DFT results

Q: What does WC give for Zn3ScMg(001) surface (Cmcm) (thickness t = 8.7 Å)?
A: The workfunction is 4.21 eV.

Q: What does PBEsol give for ZrCoPt2 (I4/mmm)?
A: The magnetization M is 0.35 μB per atom.

Task: estimate the HSE06 result for Ga4InTe7 (Pmn2_1) (remark: doubtful: the run may have ended in a false, metastable or unconverged electronic or spin state).
Answer: enthalpy of formation -0.36 eV per atom

Task: estimate the PBEsol result for Ga4CdP4S (Cm).
Answer: directionally averaged hole effective mass (harmonic mean) 0.231 m_e

Task: estimate the PBEsol result for Fe on the Cu site in stannite-type ZnCu2SiTe4 (1-in-8 replacement).
Answer: M_tot per cell 3.002 μ_B and highest spin moment of any atom 2.568 μ_B

Q: What does PBEsol give for Sc on the Nb site in Ir3Nb (Pm-3m) (1-in-8 replacement)?
A: The ΔE_sub is -0.44 eV.

Q: What does HSE06 give for AuCaP(11-20) surface (P6_3/mmc) (thickness t = 4.2 Å)?
A: The calculated Eg (direct) is 1.522 eV.

Q: What does LDA give for GaCaI3(110) surface (C2/m) (thickness t = 19.4 Å)?
A: The VBM depth below vacuum is 6.06 eV.

Task: estimate the PBEsol result for ZnCd2S2Te(100) surface (Imm2) (thickness t = 6.2 Å) (remark: doubtful: the cells may differ in a second way, such as a distortion that only some of them made, so their differences needn't come from the stated change).
Answer: CBM depth below vacuum 3.93 eV

Task: estimate the WC result for GaNi2V (Fm-3m).
Answer: N(E) within ~0.4 eV of EF 1.038 states/eV per atom

Task: estimate the HSE06 result for AgPd5(110) surface (P4/mmm) (thickness t = 11.7 Å).
Answer: workfunction 5.00 eV

Task: estimate the PBEsol result for CoFeMnV(110) surface (F-43m) (thickness t = 4.0 Å) (remark: doubtful).
Answer: N(E) within ~0.2 eV of EF 1.139 states/eV per atom, spin polarization P close to the Fermi level -29.17 % and highest spin moment of any atom 2.718 μ_B